Simulation summary

Q: What does DFT-r2SCAN give for Rb2MgZnH6 in Fm-3m (remark: doubtful: it includes the strain energy of another functional's geometry)?
A: The energy of mixing from RbMgH3 and RbZnH3 in the Pm-3m structure is 8.247 meV/atom.